crystal	symmetry	case	method	remark	highest zone-center phonon [cm-1]
hexagonal KLiSe	P6̄m2, No. 187	-	WC	without LO-TO splitting	399
hexagonal Hf₂N₂Se	P6₃/mmc, No. 194	-	r2SCAN	without LO-TO splitting	652
rhombohedral Mg₂Pb₃S₃Se₂	R3̄m, No. 166	-1% biaxial strain parallel to (101̄0)	r2SCAN	without LO-TO splitting	305
rhombohedral HgO	R3m, No. 160	fixed CdO cell	PBEsol	without LO-TO splitting	401
cubic ZnO₂	-	+3% biaxial strain parallel to (001)	HSE06	without LO-TO splitting	956
monoclinic KNa₂PO₃S	Cm, No. 8	(001) plane strained biaxially by -1.5%, remaining dimensions unchanged	PBEsol	without LO-TO splitting	1035
cubic Sc₂AlIn	Fm3̄m, No. 225	-	BEEF-vdW	without LO-TO splitting	242
cubic ZrRuFeSn	F4̄3m, No. 216	+0.8% axial strain in the [110] direction	PBEsol	without LO-TO splitting	225
orthorhombic InCu₅Sn₂	Amm2, No. 38	-	MACE-MPA-0 (machine-learned potential)	without LO-TO splitting	183
tetragonal Mg₂ScPd₃	P4/mmm, No. 123	-	PBEsol	without LO-TO splitting	304
trigonal CdZn₄Te₅	P3m1, No. 156	-2% biaxial strain parallel to (0001)	PBEsol	without LO-TO splitting	206
rhombohedral Ta₂GaC	R3m, No. 160	-	HSE06	without LO-TO splitting	687